First-principles data

Crystal & Case & Method & Remark & Total electron-impact ionization cross section Q_ion(8 eV) [Å²] & Total electron-impact ionization cross section Q_ion(10 eV) [Å²] & Total electron-impact ionization cross section Q_ion(12 eV) [Å²] & Total electron-impact ionization cross section Q_ion(15 eV) [Å²] & Total electron-impact ionization cross section Q_ion(20 eV) [Å²] & Total electron-impact ionization cross section Q_ion(30 eV) [Å²] \\
\hline
gaseous WMe4 & name: tetramethyltungsten & binary-encounter-Bethe (BEB) theory on Hartree-Fock orbitals with an ωB97M-V threshold & not checked against measurements; Hartree-Fock's electronic state may differ from DFT's & 0.274 & 0.769 & 1.40 & 3.17 & 7.54 & 13.2 \\
gaseous Mg(iPr-amd)2 & name: bis(N,N'-diisopropylacetamidinato)magnesium & binary-encounter-Bethe (BEB) theory on Hartree-Fock orbitals with an ωB97M-V threshold & not checked against measurements & 0.224 & 0.996 & 2.06 & 5.99 & 16.8 & 33.3 \\
gaseous HfEtCl & name: chloro(ethyl)hafnium & binary-encounter-Bethe (BEB) theory on Hartree-Fock orbitals with an ωB97M-V threshold & not checked against measurements; Hartree-Fock's electronic state may differ from DFT's; the spin-orbit correction may lower a closed shell slightly too much & 0.310 & 1.12 & 1.99 & 3.71 & 6.94 & 10.9 \\
gaseous ZnCl(NiPr2) & name: chloro(diisopropylamido)zinc & binary-encounter-Bethe (BEB) theory on Hartree-Fock orbitals with an ωB97M-V threshold & not checked against measurements & 0.0405 & 0.425 & 0.812 & 2.72 & 7.68 & 15.1 \\